{"compound": "GaSb", "system": "Mn interstitial migration, 1+ charge state, unpaired electrons: 4", "method": "RPA+ on HSE06's orbitals", "E_mig for diffusion in three dimensions [eV]": 0.24}
{"compound": "MgZn3Se4", "space_group": "I-42m", "system": "Se on Zn's site, site 2b at 0 0 0.5", "method": "DFT-HSE06", "transition level ε(+2/+1) measured from the VBM [eV]": 0.31, "transition level ε(+2/+1) measured down from the CBM [eV]": 2.37, "transition level ε(+1/0) measured from the VBM [eV]": 0.69, "transition level ε(+1/0) measured down from the CBM [eV]": 1.99, "transition level ε(0/−1) measured from the VBM [eV]": 1.93, "transition level ε(0/−1) measured down from the CBM [eV]": 0.74}
{"compound": "Ag4P2S7", "space_group": "No. 15", "system": "S-site Cl, site 8f at 0.0 0.37 0.6", "method": "r2SCAN with HSE06 band edges", "ZPL (e⁻ capture at q = 0) [eV]": 1.53, "reorganization energy for electron capture by the q = 0 defect [eV]": 0.93, "⟨ħω⟩ (e⁻ capture, initial q = 0) [meV]": 29, "Huang–Rhys factor S (lower bound, electron capture, q = 0)": 32.4, "classical energy barrier to non-radiative electron capture by the defect in charge state 0 [eV]": 0.10, "vertical emission energy for radiative electron capture by the 0 state [eV]": 0.60}
{"compound": "quartz-type GeO2", "system": "Al–Al defect pair (Al_Ge–Al_Ge)", "method": "DFT-HSE06", "total magnetisation (charge state -1) [Bohr magnetons]": 1, "total magnetisation (charge state -2) [Bohr magnetons]": 0}
{"compound": "WMo", "space_group": "Cmmm", "system": "neutral W vacancy, W-rich", "method": "DFT-r2SCAN", "defect formation energy [eV]": 3.42}
{"compound": "AuGaI2Br2", "space_group": "No. 1", "method": "r2SCAN+rVV10", "E_f [eV atom⁻¹]": -0.47}
{"compound": "Cd0.364Zn0.636Se", "space_group": "P63mc", "system": "random alloy", "method": "r2SCAN+rVV10", "volume [Å3/atom]": 24.4}
{"compound": "m-HfO2", "system": "Hf-site La", "method": "PBE0", "transition level ε(0/−1) measured from the VBM [eV]": 1.12}